formula, case, method, remark, Zn 2p3/2 XPS peak position on a binding-energy scale zeroed at the adsorbate-free surface's vacuum level and calibrated with one measured line [eV]
a-InGaZnO₄ functionalized with OH at 6.9 groups/nm², "surface Zn atom (bonded to 4 O; 1.1 Å below the adsorbate-free surface's top heavy atom) beside intact adsorbed MoF6, coverage 0.86 per nm²", r²SCAN ΔSCF on r²SCAN+rVV10 geometries, "its lab check passed, but had no case like this; one small patch, and a learned potential made the glass; the surface is metastable, as it has a lower form; its calibration, in a metal, may not carry over; at best metastable, as a reacted form is lower; a bond of the surface opens", 1026.95
hydroxyl-terminated wurtzite ZnO(0001) with bridging OH at a surface density of 5.6 nm⁻², "surface Zn atom (bonded to 4 O; 1.2 Å below the adsorbate-free surface's top heavy atom; one of 3 alike) beside the adsorbed product of the step O-H* + GaMe3 → O-GaMe2* + CH4, coverage 0.92 per nm²", HSE06 ΔSCF on r²SCAN+rVV10 geometries, "its lab check passed, but had no case like this; the slab has an unscreened polarization field; the slab's own field lowers the top's lines by roughly 0.2 eV against the substrate's; its calibration, in a metal, may not carry over; the product may have lower forms", 1024.74